Simulation summary

At the r2SCAN level, an O atom (bonded to 1 In, 1 Ga and 1 Zn; 2.83 Å from the defect) (the higher in coupling of 2 such) at an O vacancy holding two H (charge 0; as two H on metals; the missing O was bonded to 3 In and 1 Ga; nearest metals Ga at 1.9 Å, In at 2.3 Å, In at 2.4 Å, In at 2.8 Å and In at 3.6 Å) in low-density a-InGaZnO4 model with ρ = 5.53 g·cm⁻³ (remark: such values missed their lab check; a learned potential made the glass; includes a lasting rearrangement of the glass; the sign means little, as η is near 1) shows a quadrupole coupling C_Q of ¹⁷O of 4.04 MHz and a field-gradient asymmetry η of 0.96.